NiPd4In (Cmmm) by PET-OMat-S (machine-learned potential) => enthalpy of formation -0.2 eV/atom
BaAsBS₄ (C2/m, #12) by HSE06 hybrid DFT => enthalpy of formation -1.0 eV/atom
Cd₅OSe₄ (I4̄m2, #119) by MACE-MPA-0 (machine-learned potential) => enthalpy of formation -0.7 eV/atom
WZnGa₂ (I4̄m2, #119) by BEEF-vdW => enthalpy of formation 0.1 eV/atom
CoIr₂PdGe₄ (Pm, #6) by PET-OMat-S (machine-learned potential) => enthalpy of formation -0.3 eV/atom
CoCu₂ (I4/mmm, #139) by DFT (PBEsol) => enthalpy of formation 0.1 eV/atom
CoRhF₆ (R3̄, #148) by r2SCAN meta-GGA => enthalpy of formation -2.0 eV/atom
Fe₄PtCo₃ (C2/m, #12) by DFT (PBEsol) => enthalpy of formation 0.0 eV/atom
PbSnZnSe₃ (P3m1, #156) by r2SCAN meta-GGA (remark: doubtful: it relaxed to a cell whose proportions differ from the given one's by over 8%) => enthalpy of formation -0.5 eV/atom
CoSb₃Se₃S₅ (Cm, #8) by r2SCAN+rVV10 => enthalpy of formation -0.3 eV/atom
Ti3Ga4 (Immm) by PET-OMat-S (machine-learned potential) => enthalpy of formation -0.4 eV/atom
CaScAu (P6̄2m, #189) by PET-OMat-S (machine-learned potential) (remark: doubtful: it relaxed to a cell whose proportions differ from the given one's by over 8%) => enthalpy of formation -0.4 eV/atom
Mg₄SSe₃ (Pmn2₁, #31) by r2SCAN meta-GGA => enthalpy of formation -1.5 eV/atom
Y₂H₂BrI₃ (P6̄m2, #187), P3m1 configuration, 15% heteroatomic pairs by r2SCAN+D3(BJ) => enthalpy of formation -1.7 eV/atom
CdSnO3 (Pnma) by MS2 (remark: doubtful: it includes the strain energy of another functional's geometry) => enthalpy of formation -1.6 eV/atom
BaCoO₂H (P4/mmm, #123) by AM05 => enthalpy of formation -1.4 eV/atom
Mg3ScTe4 (Cmmm) by OFR2 (remark: doubtful: it includes the strain energy of another functional's geometry) => enthalpy of formation -0.9 eV/atom
CsRbSnF6 (P312) by PBEsol+D3(BJ) (remark: doubtful: it relaxed to a cell whose proportions differ from the given one's by over 8%) => enthalpy of formation -2.9 eV/atom
Hf2TlN (R3m) by DFT (PBEsol) => enthalpy of formation -1.1 eV/atom
Zr₄AuHgC₂ (P6̄m2, #187) by PET-OMAD-S (machine-learned potential) => enthalpy of formation -0.7 eV/atom
Zr₃Ge₄ (Cmcm, #63) by r2SCAN meta-GGA => enthalpy of formation -0.7 eV/atom
HfCr₃Al₂C₂ (P3m1, #156) by SevenNet-l3i5 (machine-learned potential) => enthalpy of formation -0.3 eV/atom
BaSrSbI (R3m) by HSE06 hybrid DFT => enthalpy of formation -1.6 eV/atom
TiZr2SSe5 (P3m1) by HSE06 hybrid DFT (remark: doubtful: it includes the strain energy of another functional's geometry) => enthalpy of formation -1.5 eV/atom
Ti₆CoAu (I4/mmm, #139) by r2SCAN meta-GGA => enthalpy of formation -0.1 eV/atom
YRh₃B₂ (P6/mmm, #191) by r2SCAN+rVV10 (remark: doubtful: it includes the strain energy of another functional's geometry) => enthalpy of formation -0.8 eV/atom
Ti₃VS₆Se₂ (P3m1, #156) by r2SCAN meta-GGA (remark: doubtful: it includes the strain energy of another functional's geometry) => enthalpy of formation -1.2 eV/atom
Ni₂AgAl₄ (R3̄m, #166) by MACE-MPA-0 (machine-learned potential) => enthalpy of formation -0.3 eV/atom
Sr2UCoO6 (Fm-3m) by r2SCAN meta-GGA => enthalpy of formation -2.9 eV/atom
Ba₃SrFe₂S₉ (P3m1, #156) by r2SCAN meta-GGA (remark: not the ground state) => enthalpy of formation -1.3 eV/atom
BAl3P3As (P3m1) by HSE06 hybrid DFT => enthalpy of formation -0.4 eV/atom
CdSn3S4 (R-3m) by N12 (remark: doubtful: it includes the strain energy of another functional's geometry) => enthalpy of formation -0.4 eV/atom